{"formula": "ScSrBaAsO6", "sg": "F-43m", "xc": "MS-B86bl", "remark": "doubtful", "hole mass (harmonic mean over directions) [m_e]": 1.245}